Calculated properties

double perovskite Sr2MnTeO6 (P2_1/c, no. 14) was studied in r²SCAN+U shifted to the HSE06 gap, where its computed absorption onset relative to the band gap equals 0.92 eV, its direct absorption edge (α = 10 μm⁻¹) equals 4.11 eV, its direct absorption coefficient at 589 nm equals 0.00 per μm and its theoretical maximum power conversion efficiency of a 0.5 μm thick solar cell from direct absorption equals 2.5 %.
Within r²SCAN shifted to the HSE06 gap, Ba3CaOs2O9 (P-3m1) is found to have a computed absorption onset relative to the band gap of 0.33 eV, a direct absorption edge (α = 10 μm⁻¹) of 2.84 eV, a direct absorption coefficient at 589 nm of 0.00 per μm and a theoretical maximum power conversion efficiency of a 0.5 μm thick solar cell from direct absorption of 7.4 %.
Within r²SCAN+rVV10 shifted to the HSE06 gap, PbS (lead sulfide) (P6_3/mmc, no. 194) is found to have a computed absorption onset relative to the band gap of 0.69 eV, a direct absorption edge (α = 10 μm⁻¹) of 2.15 eV, a direct absorption coefficient at 589 nm of 6.9 per μm and a theoretical maximum power conversion efficiency of a 0.5 μm thick solar cell from direct absorption of 2.4 %.
Cs2TlSbBr6 (P2_1/c, no. 14) was studied in r²SCAN+rVV10 shifted to the HSE06 gap, where its computed absorption onset relative to the band gap equals 0.07 eV, its direct absorption edge (α = 10 μm⁻¹) equals 2.71 eV, its direct absorption coefficient at 589 nm equals 1.9 per μm and its theoretical maximum power conversion efficiency of a 0.5 μm thick solar cell from direct absorption equals 21.3 %.